{"compound": "Zn2SiO4", "space_group": "R-3", "system": "Sb substituting for Zn (site 2 of 2), 1 in 12", "method": "HSE06", "remark": "doubtful: it includes the strain energy of another functional's geometry", "substitution energy [eV]": 4.3}
{"compound": "HfAu2Zn", "system": "(110) film, around 9 angstroms thick, outermost hafnium swapped out for zirconium", "method": "optPBE-vdW", "density of states within about 0.2 eV of the Fermi level [states/eV per atom]": 0.643}
{"compound": "NbW2MoTe8", "space_group": "Pmm2", "system": "I substituting for Te (next to 1 Nb and 2 W), 1 in 16", "method": "r2SCAN+rVV10", "remark": "doubtful: the average over energy may be far from the value at the Fermi level itself, and can even change the other way", "density of states within about 0.4 eV of the Fermi level [states/eV per atom]": 0.233}
{"compound": "ordered BaAl0.5In0.5SnH", "space_group": "#6", "method": "PBEsol", "volume [Å³/atom]": 24}
{"compound": "AlAsSiS", "space_group": "#156", "system": "sheet, 2L", "method": "LDA", "computed band gap [eV]": 1.1}
{"compound": "TiNiCo6", "space_group": "#225", "method": "EAM (force field)", "shear modulus (Hill average) [GPa]": 59.80, "Young's modulus (Hill average) [GPa]": 159.7, "highest zone-centre vibration of the computed cell [cm⁻¹]": 373.9, "energy of mixing from TiCo3 and NiCo3 in the Pm-3m structure [meV/atom]": 5.470, "Poisson's ratio (Hill average)": 0.336, "longitudinal speed of sound in a polycrystal [km/s]": 5.484}
{"compound": "(100) PtAl3 surface", "space_group": "#62", "system": "6.8 Å slab", "method": "AM05", "work function [eV]": 3.9}
{"compound": "Y5C", "space_group": "R-3m", "system": "P substituting for C, 1 in 4", "method": "r2SCAN", "substitution energy [eV]": -1.6}
{"compound": "(100) YbMn2Ge2 surface", "space_group": "#139", "system": "7.8 Å slab", "method": "HSE06", "density of states within about 0.2 eV of the Fermi level [states/eV per atom]": 0.384, "spin polarisation near the Fermi level [%]": 20.90, "largest spin moment on one atom [μB]": 3.700}
{"compound": "(001) Ca2Ni surface", "space_group": "#63", "system": "4.0 Å slab", "method": "HISS", "computed band gap [eV]": 0.0}
{"compound": "(100) LaZnNiGe2 surface", "space_group": "#119", "system": "6.2 Å slab", "method": "LDA", "remark": "doubtful", "density of states within about 0.2 eV of the Fermi level [states/eV per atom]": 0.639}
{"compound": "D022 VPd3", "method": "BLYP", "remark": "not the ground state", "magnetic moment [μB/atom]": 0.3}
{"compound": "Cu3Al", "space_group": "#156", "method": "r2SCAN+SOC", "density of states within about 0.4 eV of the Fermi level [states/eV per atom]": 0.294}
{"compound": "(11-20) SrPtO3 surface", "space_group": "#148", "system": "5.5 Å slab", "method": "r2SCAN+D3(BJ)", "surface energy [J/m2]": 1.4}
{"compound": "ordered Mg2.5Cd0.5Ga", "space_group": "#38", "method": "PET-OMat-S (machine-learned potential)", "bulk modulus [GPa]": 43}
{"compound": "Hf5CdSi4", "space_group": "Imma", "system": "far pair", "method": "HISS", "remark": "doubtful: it includes the strain energy of another functional's geometry", "interaction energy of the pair (negative for attraction) [eV]": 0.564}
{"compound": "Y4ScSe7", "space_group": "#8", "system": "neutral vacant Y site (site 2 of 4), supercell size: 36 atoms", "method": "r2SCAN", "density of states within about 0.4 eV of the Fermi level [states/eV per atom]": 0.005}
{"compound": "Co3PtAl4", "space_group": "#123", "system": "Co-site Ir (site 3 of 3), site fraction 1/12", "method": "r2SCAN", "lattice constant a [Å]": 3.985, "lattice constant c [Å]": 6.172, "mean distance from the doped site to its 8 nearest neighbours [Å]": 2.515, "change in volume per atom [%]": 1.420}
{"compound": "IrCoZn", "space_group": "I4mm", "system": "Fe substituting for Co, 1 in 9", "method": "PBEsol", "density of states within about 0.4 eV of the Fermi level [states/eV per atom]": 0.992, "spin polarisation near the Fermi level [%]": -5.54, "net spin moment of the cell [μB]": 11.95, "largest spin moment on one atom [μB]": 2.192}
{"compound": "(100) Pt5Al surface", "space_group": "#12", "system": "11.5 Å slab", "method": "BEEF-vdW", "density of states within about 0.2 eV of the Fermi level [states/eV per atom]": 0.825}
{"compound": "ScHf2Zr4", "space_group": "#166", "method": "r2SCAN", "volume [Å³/atom]": 23}
{"compound": "Mo12PtSi3", "space_group": "#47", "system": "neutral vacant Mo site (site 4 of 5), 32-atom host supercell, chemical potentials taken from the elemental phases", "method": "SOGGA11", "remark": "doubtful: it includes the strain energy of another functional's geometry", "formation energy [eV]": 2.1}
{"compound": "W3Mo3Ru7", "space_group": "#160", "method": "PBEsol", "density of states within about 0.4 eV of the Fermi level [states/eV per atom]": 1.006}
{"compound": "MgCd2CuO4", "space_group": "#65", "method": "PBEsol", "bulk modulus [GPa]": 138}